Compound, Symmetry, Method, Remark, Formation energy [eV per atom]
tetragonal Cs2TlVSe4, "I-42m, no. 121", DFT-r2SCAN, -, -1.08
ScCu2Al3, P6/mmm, DFT-PBEsol, -, -0.34
rhombohedral Rh3S8, "R-3, no. 148", DFT-HSE06, doubtful: it includes the strain energy of another functional's geometry, -0.51
tetragonal La5CS4, "I4/m, no. 87", MACE-MPA-0 (machine-learned potential), -, -1.77
tetragonal Cs2PdH4, "I4/mmm, no. 139", AM05, -, -0.27
MgSc3In2, P4/mmm, DFT-HSE06, doubtful: it includes the strain energy of another functional's geometry, -0.38
tetragonal ordered Sr0.5Ca0.5Cu2O2, "I-4m2, no. 119", DFT-HSE06, -, -1.47
monoclinic ordered In0.8Ga0.2As0.8Sb0.2, "Cm, no. 8", DFT-PBEsol, -, -0.17
monoclinic SrPbHf2O6, "Cm, no. 8", DFT (LDA), doubtful: it includes the strain energy of another functional's geometry, -3.21
hexagonal PbGe5Se6, "P-62m, no. 189", DFT-r2SCAN, -, -0.07
Cr4CuTe8, F-43m, vdW-DF-C09, doubtful: it includes the strain energy of another functional's geometry, -0.06
tetragonal TiTa2Mo3, "P4/mmm, no. 123", DFT (LDA), doubtful: it includes the strain energy of another functional's geometry, -0.13